Crystal & Symmetry & System & Functional & Remark & Result \\
\hline
zb-AlN:Nd with Nd on 4.17% of cation sites & - & zero external stress, random alloy modelled by one Al46Nd2N48 SQS & r²SCAN & not checked against measurements & ΔE relative to wurtzite 53.9 meV per formula unit \\
carbon & #227 & S dopant on the C lattice site at the Shockley partial with 90° between its line and Burgers vector, Burgers vector 1/6⟨112⟩, line along ⟨110⟩, glide plane (111), core structure: glide set, with the double-period reconstruction, one defect per 10.1 Å of line & HSE06 on r2SCAN geometries & the same calculation in r2SCAN missed its lab check in Si & binding energy to the dislocation (positive = attractive) at a Fermi level 0.01 eV above the VBM 1.73 eV; binding energy to the dislocation (positive = attractive) at a Fermi level 4.81 eV above the VBM 6.52 eV \\
a-SiO2 with a free-OH surface coverage of 1.4 groups/nm² & - & etch step (*O)2SiF2 + HF(g) → (*O)SiF3 + *OH (HF breaking the Si-O back bond; once the site has reacted with 1 HF), at the Si atom initially bonded to two F (1.58, 1.58 Å) and two O (1.59, 1.61 Å), 1.59 Å bond cleaved, 1.45 nm² surface cell & r2SCAN+rVV10 & one patch of a glass that a learned potential made; one site of one small amorphous model; other bonds change too; the product has a lower form; the surface is metastable, as it has a lower form & Δμz per cell (surface with adsorbed products − initial surface, z pointing out of the surface) -0.01 e Å \\
MFM capacitor at 0 V (ferroelectric: Pca21 HfO2 (001), both electrodes: Si-terminated WSi2 (001)) & - & 8 cation planes thick, tetragonal WSi2 strained to fit the film, abrupt single-domain model, polarization counted from cubic fluorite, polarized from bottom to top, with one O moved from the film's outermost layer into the electrode at the bottom interface, one per 52 Å², neutral cell & r2SCAN+rVV10 & not checked against measurements & relaxed vacancy–W nearest-neighbor distance 2.38 Å; relaxed vacancy–Si nearest-neighbor distance 2.21 Å; relaxed vacancy–O nearest-neighbor distance 2.53 Å; relaxed vacancy–Hf nearest-neighbor distance 2.34 Å; distance from the moved O to the nearest W after relaxation 2.11 Å; distance from the moved O to the nearest Si after relaxation 1.81 Å \\
ZnF2(101) & - & reaction Zn(hfac)2* → Zn vacancy + Zn(hfac)2(g) at a top Zn atom (originally bonded to 5 F), 1.32 nm² cell & ωB97M-V//r2SCAN+rVV10 & not checked against measurements; a state may be metastable; a structure isn't fully relaxed & E_des of the etch product 3.29 eV \\
the gas-phase oxidative addition Ir(Me-amd)(CO) + CH3OH → IrH(Me-amd)(CH3O)(CO) & - & Me-amd: N,N'-dimethylacetamidinate & transition-state theory with Eckart tunneling on PBE0-D3(BJ)//ωB97X-D3(BJ) & the same calculation in ωB97M-V missed its lab check on rates; overstated, as the saddle lies below the reactants; may be far slower at low pressure & log10 k_HPL at 100 °C (k in cm³/molecule/s) -9.5; log10 k_HPL at 200 °C (k in cm³/molecule/s) -10.1; log10 k_HPL at 300 °C (k in cm³/molecule/s) -10.9; log10 k_HPL at 400 °C (k in cm³/molecule/s) -11.4 \\
bixbyite indium oxide & - & Te_O, overall spin moment 0 μB when the defect charge is +2, 1 μB when it is +1 & HSE06 & one charge is never the lowest (negative U); the host also self-traps holes; such energies were too low in their lab check & Eem^vert (h⁺ capture, initial q = +1) 1.10 eV \\
SiMe3(NHSiMe3) adsorbed on fluorinated rutile TiO2(110), with 5.2 terminal F and 5.2 bridging F per nm² & - & not dissociated, surface concentration 0.87E14 cm-2 & rev-vdW-DF2//r2SCAN+rVV10 & not checked against measurements; its spin isn't that in which it was relaxed; the gap nearly closes, so it's sensitive to the cell and method; depends on the slab's thickness; the surface is metastable, as it has a lower form; at best metastable, as a reacted form is lower in r2SCAN+rVV10 & adsorption energy E_ads (negative = exothermic) -0.71 eV \\